Calculated properties

AsCl5 (arsenic pentachloride) in R3m, rhombohedral by HSE06, on the structure from r²SCAN+D4, of the electrons alone, at long wavelengths -> refractive index n (HSE06) 2.117, optical birefringence from the HSE06 hybrid functional 0.311
Lu3CuSiS7 in P6_3, hexagonal by HSE06, on the structure from r²SCANh, of the electrons alone, at long wavelengths -> refractive index n (HSE06) 2.560, optical birefringence from the HSE06 hybrid functional 0.036
sulvanite Cu3VS4 by HSE06, on the structure from r²SCAN+rVV10, of the electrons alone, at long wavelengths -> refractive index n (HSE06) 2.474, optical birefringence from the HSE06 hybrid functional 0.000
Be2V3F13 in R-3m, rhombohedral by HSE06, on the structure from r²SCAN+U, of the electrons alone, at long wavelengths -> refractive index n (HSE06) 1.306, optical birefringence from the HSE06 hybrid functional 0.069
NaSc(CN2)2 in Pbcn, orthorhombic by HSE06, on the structure from r²SCAN, of the electrons alone, at long wavelengths -> refractive index n (HSE06) 1.926, optical birefringence from the HSE06 hybrid functional 0.571
EuSO4 (europium(II) sulfate) in I4_1/a, tetragonal by HSE06, on the structure from r²SCAN, of the electrons alone, at long wavelengths -> refractive index n (HSE06) 1.712, optical birefringence from the HSE06 hybrid functional 0.007 [expt.: EuSO4 (BaSO4 type, Pnma): refractive index 1.67 (single crystal, at 589 nm, greatest principal value)]
NaLaS2 (sodium lanthanum sulfide) in R-3m, rhombohedral by HSE06, on the structure from r²SCAN+rVV10, of the electrons alone -> refractive index n (HSE06) 2.159, optical birefringence from the HSE06 hybrid functional 0.228
NaAlS2 in R-3m by HSE06, on the structure from HSEsol, of the electrons alone, at long wavelengths -> refractive index n (HSE06) 2.182, optical birefringence from the HSE06 hybrid functional 0.217
antiperovskite Mg3AsN in Pm-3m by HSE06, on the structure from HSEsol, of the electrons alone, at long wavelengths -> refractive index n (HSE06) 2.918, optical birefringence from the HSE06 hybrid functional 0.000
Cu2MgS2 in P-3m1 by HSE06, on the structure from HSE06, of the electrons alone -> refractive index n (HSE06) 2.582, optical birefringence from the HSE06 hybrid functional 0.040
NaBF4 (sodium tetrafluoroborate) in I-42m, tetragonal by HSE06, on the structure from HSE06, of the electrons alone -> refractive index n (HSE06) 1.304, optical birefringence from the HSE06 hybrid functional 0.007 [expt.: NaBF4 (ferruccite): refractive index 1.3012 (at 589 nm, orthorhombic)]
3C-silicon carbide in F-43m, cubic by HSE06, on the structure from r²SCAN, of the electrons alone, at long wavelengths -> refractive index n (HSE06) 2.527, optical birefringence from the HSE06 hybrid functional 0.000 [expt.: refractive index 2.6525 (β, at 589 nm); SiC (α (4H or 6H)): size of the birefringence 0.043 (single crystal, at 589 nm)]